formula  symmetry  case  functional  remark  result
orthorhombic La-Y-Ir-Ga compound LaYIrGa  Amm2, #38  (010) slab, d_slab = 4.2 Å  PBEsol  -  average DOS within approximately ±0.2 eV of the Fermi level 0.935 states/eV per atom
monoclinic barium strontium bismuth oxide BaSrBi4O8  Cm, #8  -  HSE06+D3  doubtful: it relaxed to a cell whose proportions differ from the given one's by over 8%  theoretical band-gap energy 3.88 eV